DFT results

| Compound | Symmetry | Case | Theory | Remark | Result |
|---|---|---|---|---|---|
| Cr$_{0.75}$Ti$_{0.25}$N | Fm$\bar{3}$m, no. 225 | randomly mixed alloy | r²SCAN | - | mean atomic volume 9.1 A^3/atom |
| Sr$_{6}$Te$_{3}$SeS$_{2}$ | C2/m, no. 12 | (10$\bar{1}$) surface plane, outermost layer Sr$_{6}$Te$_{3}$SeS$_{2}$, subsurface Sr$_{6}$Te$_{3}$SeS$_{2}$, from the bulk band edges | r2SCAN+rVV10 | - | IP 4.45 eV |
| rhombohedral AlLaO$_{3}$ | - | Al vacancy (V$_{\mathrm{Al}}$) diffusion, q=-3 | RPA+ on HSE06's orbitals | In 80 sites r2SCAN's value is 7.30 eV, so it may not be converged with the cell's size; r2SCAN's value in the smaller cell, where this and the later corrections are taken, differs from the larger cell's by 0.25 eV; not checked against measurements | migration energy for a nearest-neighbour jump of 3.79 Å 8.11 eV |
| AuAlS2 | P63/mmc | (10-10) surface, ending in AuS2 over 2 Al | r²SCAN | - | E − E$_{VBM}$ of occupied surface states 0.14 eV; direction-averaged surface stress (tensile positive) 1.0 N/m |
| dehydroxylated pyrophyllite (Al$_{2}$Si$_{4}$O$_{11}$) | P$\bar{1}$, no. 2 | - | r2SCAN+rVV10 | - | formation energy -3.10 eV/atom |
| BaIn4 | I4/mmm | (101) surface, ending in half a plane of Ba over In | r²SCAN | - | workfunction 3.00 eV |
| Al$_{7}$ScN$_{8}$ | Cm, no. 8 | Cr$_{\mathrm{Sc}}$ center | HSE06 | - | trap level E$_{t}$ − E$_{v}$ (-/2-) 5.20 eV; trap depth E$_{c}$ − E$_{t}$ (-/2-) 0.18 eV |
| Heusler SnNi$_{2}$Sc | Fm$\bar{3}$m, no. 225 | (111) surface plane, outermost layer Ni, subsurface Sn | r²SCAN | - | workfunction 4.26 eV |